Crystal & Space group & Functional & Cell volume per atom [Å3/atom] \\
\hline
ThNiBa$_{2}$O$_{6}$ & #225 & r2SCAN+U & 14.4 \\
CoSnF7 & Cmcm & r2SCAN meta-GGA & 13.4 \\